Computed values

YTaON2 (Pnma) by r2SCAN → quadrupole coupling size (N) 1.20 MHz, highest NQR line (N) 1.09 MHz
CsSn₂(AsO₄)₃ (No. 167) by r2SCAN shifted to the HSE06 gap → refractive index at 589 nm (across c) 1.73, refractive index at 589 nm (along c) 1.76